When the band of the rock of SiH3 bonded to Ge (2 modes per cell) at the reacting site after the step SiH3CH3(g) → SiH3* + CH3* (at the two atoms of one dimer (bare Ge and bare Ge)) on Si(001)-(2×1) surface terminated with hydrogen except at the reaction site (computational cell 2.4 nm² in area) is calculated with rev-vdW-DF2 (remark: the product may have lower forms), the harmonic wavenumber (intensity-weighted mean) is 485 cm-1.